Simulation summary

r2SCAN+rVV10 run on Rb2Ce2ScS6 (C2/m) finished: rubidium 4p occupation number per atom = 6.0, band center ε_4p − E_F of occupied Rb states = -11.15 eV, cerium 5d occupation number per atom = 2.0, cerium 4f occupation number per atom = 1.1, band center ε_4f − E_F of occupied Ce states = -0.92 eV, scandium 3d occupation number per atom = 1.5